crystal, space group, case, functional, remark, mean lateral strain ε_lat [%]
Ge3Si11, R3m, uniaxially strained by -0.5% along [0001], DFT-PBEsol, -, 0.092
Al2GaYN4, P3m1, uniaxially strained by -1% along [0001], DFT-PBE, -, 0.268
Ruddlesden–Popper Ti2Sr3O7, I4/mmm, uniaxially strained by -1.6% along [110], DFT-PBE, -, 0.398
Ga3In5Se6S2, P3m1, uniaxially strained by +1.6% along [0001], PBE+D3(BJ), -, -0.166
Ir3LaGe2, P6/mmm, uniaxially strained by +1.5% along [1-100], DFT-PBEsol, -, -0.337
Sn3ZnO4, I4mm, uniaxially strained by +1% along [001], PBE+D3(BJ), -, -0.057
Zr2TiHfO8, I-42m, uniaxially strained by -0.75% along [001], DFT (r2SCAN), -, 0.127
NiAs-type PtSn, P63/mmc, -1% uniaxial strain along [0001], DFT (r2SCAN), -, 0.281
GaBNAs, P-6m2, +2% uniaxial strain along [11-20], PBE+D3(BJ), -, -0.475
rhombohedral bismuth, R-3m, uniaxially strained by +3% along [1-100], DFT-PBEsol, "doubtful: the cells may differ in a second way, such as a distortion that only some of them made, so their differences needn't come from the stated change", -1.712
NbHf2O6, P-3m1, uniaxially strained by +1.5% along [1-100], DFT-PBEsol, -, -0.569
CoMn3Si4, R3, uniaxially strained by -3% along [0001], DFT-PBE, -, 0.731
PbZrBa2O6, P4/mmm, uniaxially strained by -1% along [001], DFT-PBEsol, -, 0.220